transition-state theory on HSE06//r2SCAN+rVV10 with r2SCAN+rVV10's prefactor run on Si adatom on single-layer 1T-HfSe2 (remark: the same calculation in r2SCAN+rVV10 missed its lab check on barriers; the program warned about an electronic state; may depend on the cell and k-mesh) finished: rate per path of hopping in the easiest direction (25 °C) = 1100 s⁻¹, rate per path of hopping in the easiest direction (100 °C) = 96000 s⁻¹, rate per path of hopping in the easiest direction (250 °C) = 1.6e+07 s⁻¹, rate per path of hopping in the easiest direction (400 °C) = 2.8e+08 s⁻¹
transition-state theory on PBEsol with r2SCAN+rVV10's prefactor run on Ag/Cu(110) (single adatom, 3% biaxial tensile strain) (remark: not checked against measurements) finished: rate per path of hopping in the easiest direction (25 °C) = 4.1e+07 s⁻¹, rate per path of hopping in the easiest direction (100 °C) = 3.4e+08 s⁻¹, rate per path of hopping in the easiest direction (250 °C) = 3.8e+09 s⁻¹, rate per path of hopping in the easiest direction (400 °C) = 1.5e+10 s⁻¹
transition-state theory on PBEsol with r2SCAN+rVV10's prefactor run on a single In adatom on Si(111), with one F on each top Si atom (remark: the same calculation in r2SCAN+rVV10 missed its lab check on barriers; an idealized termination; only a scale, as the barrier is under 3 kT) finished: rate per path of hopping in the easiest direction (250 °C) = 7.9e+10 s⁻¹, rate per path of hopping in the easiest direction (400 °C) = 1.4e+11 s⁻¹
transition-state theory on r2SCAN+rVV10 with PBEsol's prefactor run on single carbon atom on the (110) face of rhodium (remark: this method missed its lab check on barriers; the slab's magnetism may be an artefact) finished: rate per path of hopping in the easiest direction (25 °C) = 0.28 s⁻¹, rate per path of hopping in the easiest direction (100 °C) = 160 s⁻¹, rate per path of hopping in the easiest direction (250 °C) = 230000 s⁻¹, rate per path of hopping in the easiest direction (400 °C) = 1.3e+07 s⁻¹
transition-state theory on r2SCAN+rVV10 run on Fe adatom on single-layer 1T-SnS2 (remark: this method missed its lab check on barriers; the search for paths was incomplete; may depend on the cell and k-mesh) finished: rate per path of hopping in the easiest direction (25 °C) = 0.23 s⁻¹, rate per path of hopping in the easiest direction (100 °C) = 120 s⁻¹, rate per path of hopping in the easiest direction (250 °C) = 140000 s⁻¹, rate per path of hopping in the easiest direction (400 °C) = 7.2e+06 s⁻¹
transition-state theory on PBEsol with r2SCAN+rVV10's prefactor run on single nickel atom on the (100) face of platinum (remark: the same calculation in r2SCAN+rVV10 missed its lab check on barriers) finished: rate per path of hopping in the easiest direction (25 °C) = 4.5e-06 s⁻¹, rate per path of hopping in the easiest direction (100 °C) = 0.018 s⁻¹, rate per path of hopping in the easiest direction (250 °C) = 230 s⁻¹, rate per path of hopping in the easiest direction (400 °C) = 45000 s⁻¹
transition-state theory on PBEsol run on single indium atom on the (10-10) face of ruthenium (remark: the same calculation in r2SCAN+rVV10 missed its lab check on barriers) finished: rate per path of hopping in the easiest direction (25 °C) = 4.1e+09 s⁻¹, rate per path of hopping in the easiest direction (100 °C) = 1.5e+10 s⁻¹, rate per path of hopping in the easiest direction (250 °C) = 6.3e+10 s⁻¹
transition-state theory on r2SCAN+rVV10 with PBEsol's prefactor run on Mo/Ti(0001) (single adatom, 3% biaxial tensile strain) (remark: not checked against measurements; the search for paths was incomplete; functionals disagree on its spin) finished: rate per path of hopping in the easiest direction (25 °C) = 3.4e+10 s⁻¹, rate per path of hopping in the easiest direction (100 °C) = 7.5e+10 s⁻¹
transition-state theory on PBEsol with r2SCAN+rVV10's prefactor run on single niobium atom on the (111) face of iridium (remark: the same calculation in r2SCAN+rVV10 missed its lab check on barriers) finished: rate per path of hopping in the easiest direction (25 °C) = 6400 s⁻¹, rate per path of hopping in the easiest direction (100 °C) = 360000 s⁻¹, rate per path of hopping in the easiest direction (250 °C) = 3.5e+07 s⁻¹, rate per path of hopping in the easiest direction (400 °C) = 4.4e+08 s⁻¹
transition-state theory on PBEsol run on single niobium atom on the (211) face of tungsten (remark: the same calculation in r2SCAN+rVV10 missed its lab check on barriers) finished: rate per path of hopping in the easiest direction (25 °C) = 20 s⁻¹, rate per path of hopping in the easiest direction (100 °C) = 3400 s⁻¹, rate per path of hopping in the easiest direction (250 °C) = 1.2e+06 s⁻¹, rate per path of hopping in the easiest direction (400 °C) = 3.1e+07 s⁻¹
transition-state theory on r2SCAN+rVV10 run on a single Cl adatom on Ag(100) (remark: this method missed its lab check on barriers) finished: rate per path of hopping in the easiest direction (25 °C) = 2.7e+09 s⁻¹, rate per path of hopping in the easiest direction (100 °C) = 9.2e+09 s⁻¹, rate per path of hopping in the easiest direction (250 °C) = 3.7e+10 s⁻¹
transition-state theory on RPBE with rev-vdW-DF2's prefactor run on a single Sn adatom on θ-TaN(0001), with a full layer of NH in the places of the next N (remark: the same calculation in r2SCAN+rVV10 missed its lab check on barriers; an idealized termination) finished: rate per path of hopping in the easiest direction (25 °C) = 1.2e+06 s⁻¹, rate per path of hopping in the easiest direction (100 °C) = 2.5e+07 s⁻¹, rate per path of hopping in the easiest direction (250 °C) = 7.5e+08 s⁻¹, rate per path of hopping in the easiest direction (400 °C) = 5e+09 s⁻¹
transition-state theory on RPBE run on single titanium atom on the (100) face of iron (remark: the same calculation in r2SCAN+rVV10 missed its lab check on barriers; a lower route may have been missed; functionals disagree on its spin) finished: rate per path of hopping in the easiest direction (25 °C) = 2e+06 s⁻¹, rate per path of hopping in the easiest direction (100 °C) = 3.9e+07 s⁻¹, rate per path of hopping in the easiest direction (250 °C) = 1.2e+09 s⁻¹, rate per path of hopping in the easiest direction (400 °C) = 7.5e+09 s⁻¹
transition-state theory on r2SCAN+rVV10 run on Cr adatom on single-layer 1T-PtSe2 (remark: this method missed its lab check on barriers; may depend on the cell and k-mesh; assumes that the spin changes freely along the path) finished: rate per path of hopping in the easiest direction (25 °C) = 8.8e+08 s⁻¹, rate per path of hopping in the easiest direction (100 °C) = 4.7e+09 s⁻¹, rate per path of hopping in the easiest direction (250 °C) = 3.1e+10 s⁻¹, rate per path of hopping in the easiest direction (400 °C) = 9e+10 s⁻¹
transition-state theory on r2SCAN+rVV10 run on single Co adatom on the Al(111) surface whose outermost layer is one-quarter Zn (remark: not checked against measurements; a lower site may have been missed; the adatom is metastable, as it's lower once it enters or rearranges the surface; functionals disagree on its spin; the added element's arrangement is assumed) finished: rate per path of hopping in the easiest direction (25 °C) = 3.7e+09 s⁻¹, rate per path of hopping in the easiest direction (100 °C) = 1.6e+10 s⁻¹, rate per path of hopping in the easiest direction (250 °C) = 7.9e+10 s⁻¹, rate per path of hopping in the easiest direction (400 °C) = 1.9e+11 s⁻¹
transition-state theory on r2SCAN+rVV10 with RPBE's prefactor run on isolated Ni_ad on pseudomorphic Ni_2ML/Co(0001) (remark: not checked against measurements; the added element's arrangement is assumed; only a scale, as the barrier is under 3 kT) finished: rate per path of hopping in the easiest direction (250 °C) = 1.8e+11 s⁻¹, rate per path of hopping in the easiest direction (400 °C) = 3.1e+11 s⁻¹
transition-state theory on PBEsol with r2SCAN+rVV10's prefactor run on Mo/Au(111) (single adatom, 3% biaxial tensile strain) (remark: not checked against measurements; the adatom is only metastable, as it can enter the surface; the adatom is metastable, as it's lower once it enters or rearranges the surface; functionals disagree on its spin) finished: rate per path of hopping in the easiest direction (25 °C) = 2.7e+10 s⁻¹, rate per path of hopping in the easiest direction (100 °C) = 6.5e+10 s⁻¹
transition-state theory on RPBE with r2SCAN+rVV10's prefactor run on a single Sn adatom on bare TaC(100) (remark: the same calculation in r2SCAN+rVV10 missed its lab check on barriers) finished: rate per path of hopping in the easiest direction (25 °C) = 2200 s⁻¹, rate per path of hopping in the easiest direction (100 °C) = 120000 s⁻¹, rate per path of hopping in the easiest direction (250 °C) = 1.2e+07 s⁻¹, rate per path of hopping in the easiest direction (400 °C) = 1.6e+08 s⁻¹
transition-state theory on r2SCAN+rVV10 run on a single Pd adatom on bare AlN(10-10) (remark: this method missed its lab check on barriers; a lower route may have been missed) finished: rate per path of hopping in the easiest direction (25 °C) = 14000 s⁻¹, rate per path of hopping in the easiest direction (100 °C) = 610000 s⁻¹, rate per path of hopping in the easiest direction (250 °C) = 4.7e+07 s⁻¹, rate per path of hopping in the easiest direction (400 °C) = 5.1e+08 s⁻¹
transition-state theory on RPBE with r2SCAN+rVV10's prefactor run on isolated O adatom on the clean (010) surface of NiSi (space group Pnma, shortest axis b) (remark: the same calculation in r2SCAN+rVV10 missed its lab check on barriers; probably depends on the cell's size; the thin slab distorts; the surface is metastable, as it has a lower form) finished: rate per path of hopping in the easiest direction (25 °C) = 0.016 s⁻¹, rate per path of hopping in the easiest direction (100 °C) = 15 s⁻¹, rate per path of hopping in the easiest direction (250 °C) = 36000 s⁻¹, rate per path of hopping in the easiest direction (400 °C) = 2.7e+06 s⁻¹
transition-state theory on r2SCAN+rVV10 run on single chromium atom on the (0001) face of osmium (remark: this method missed its lab check on barriers; functionals disagree on its spin) finished: rate per path of hopping in the easiest direction (25 °C) = 1.2e+09 s⁻¹, rate per path of hopping in the easiest direction (100 °C) = 5.8e+09 s⁻¹, rate per path of hopping in the easiest direction (250 °C) = 3.4e+10 s⁻¹, rate per path of hopping in the easiest direction (400 °C) = 9e+10 s⁻¹
transition-state theory on r2SCAN+rVV10 run on single Bi atom adsorbed on clean ZrN(100) (remark: this method missed its lab check on barriers; the program warned about an electronic state) finished: rate per path of hopping in the easiest direction (25 °C) = 5.4 s⁻¹, rate per path of hopping in the easiest direction (100 °C) = 1200 s⁻¹, rate per path of hopping in the easiest direction (250 °C) = 550000 s⁻¹, rate per path of hopping in the easiest direction (400 °C) = 1.7e+07 s⁻¹
transition-state theory on RPBE with PBEsol's prefactor run on single nitrogen atom on the (0001) face of zirconium (remark: the same calculation in r2SCAN+rVV10 missed its lab check on barriers; the adatom is metastable, as it's lower once it enters or rearranges the surface; the program warned about an electronic state; the slab's magnetism may be an artefact) finished: rate per path of hopping in the easiest direction (25 °C) = 0.0024 s⁻¹, rate per path of hopping in the easiest direction (100 °C) = 3.5 s⁻¹, rate per path of hopping in the easiest direction (250 °C) = 14000 s⁻¹, rate per path of hopping in the easiest direction (400 °C) = 1.5e+06 s⁻¹
transition-state theory on r2SCAN+rVV10 run on a single Mn adatom on monolayer WS2 (remark: this method missed its lab check on barriers; functionals disagree on its spin) finished: rate per path of hopping in the easiest direction (25 °C) = 1.3e+10 s⁻¹, rate per path of hopping in the easiest direction (100 °C) = 3.8e+10 s⁻¹, rate per path of hopping in the easiest direction (250 °C) = 1.4e+11 s⁻¹
transition-state theory on r2SCAN+rVV10 run on isolated Rh adatom on single-layer hexagonal BN (remark: this method missed its lab check on barriers; only a scale, as the barrier is under 3 kT) finished: rate per path of hopping in the easiest direction (25 °C) = 1.8e+11 s⁻¹, rate per path of hopping in the easiest direction (100 °C) = 2.6e+11 s⁻¹, rate per path of hopping in the easiest direction (250 °C) = 4.1e+11 s⁻¹, rate per path of hopping in the easiest direction (400 °C) = 5.1e+11 s⁻¹
transition-state theory on r2SCAN+rVV10 with RPBE's prefactor run on single aluminum atom on the (100) face of nickel (remark: this method missed its lab check on barriers) finished: rate per path of hopping in the easiest direction (25 °C) = 24 s⁻¹, rate per path of hopping in the easiest direction (100 °C) = 4900 s⁻¹, rate per path of hopping in the easiest direction (250 °C) = 2.1e+06 s⁻¹, rate per path of hopping in the easiest direction (400 °C) = 5.9e+07 s⁻¹
transition-state theory on rev-vdW-DF2 with r2SCAN+rVV10's prefactor run on a single Cl adatom on bare InP(110) (remark: the same calculation in r2SCAN+rVV10 missed its lab check on barriers) finished: rate per path of hopping in the easiest direction (25 °C) = 1.9e+08 s⁻¹, rate per path of hopping in the easiest direction (100 °C) = 1.2e+09 s⁻¹, rate per path of hopping in the easiest direction (250 °C) = 9.7e+09 s⁻¹, rate per path of hopping in the easiest direction (400 °C) = 3.1e+10 s⁻¹
transition-state theory on r2SCAN+rVV10 run on Ni/Ta(110) (single adatom, 1.5% biaxial tensile strain) (remark: not checked against measurements) finished: rate per path of hopping in the easiest direction (25 °C) = 3300 s⁻¹, rate per path of hopping in the easiest direction (100 °C) = 190000 s⁻¹, rate per path of hopping in the easiest direction (250 °C) = 1.8e+07 s⁻¹, rate per path of hopping in the easiest direction (400 °C) = 2.3e+08 s⁻¹
transition-state theory on HSE06//r2SCAN+rVV10 with r2SCAN+rVV10's prefactor run on a single Au adatom on bare wurtzite ZnO(10-10) (remark: the same calculation in r2SCAN+rVV10 missed its lab check on barriers) finished: rate per path of hopping in the easiest direction (25 °C) = 620000 s⁻¹, rate per path of hopping in the easiest direction (100 °C) = 1.2e+07 s⁻¹, rate per path of hopping in the easiest direction (250 °C) = 3.4e+08 s⁻¹, rate per path of hopping in the easiest direction (400 °C) = 2.2e+09 s⁻¹
transition-state theory on rev-vdW-DF2 run on single Pt atom adsorbed on clean MgO(100) (remark: the same calculation in r2SCAN+rVV10 missed its lab check on barriers; the prefactor is assumed, and may be tenfold off) finished: rate per path of hopping in the easiest direction (25 °C) = 0.00027 s⁻¹, rate per path of hopping in the easiest direction (100 °C) = 0.66 s⁻¹, rate per path of hopping in the easiest direction (250 °C) = 5200 s⁻¹, rate per path of hopping in the easiest direction (400 °C) = 790000 s⁻¹
transition-state theory on rev-vdW-DF2 with r2SCAN+rVV10's prefactor run on single Ti adatom on bare CoSi2(111), ending in a Si-Co-Si trilayer (remark: the same calculation in r2SCAN+rVV10 missed its lab check on barriers) finished: rate per path of hopping in the easiest direction (25 °C) = 8.1e-14 s⁻¹, rate per path of hopping in the easiest direction (100 °C) = 1.3e-08 s⁻¹, rate per path of hopping in the easiest direction (250 °C) = 0.012 s⁻¹, rate per path of hopping in the easiest direction (400 °C) = 23 s⁻¹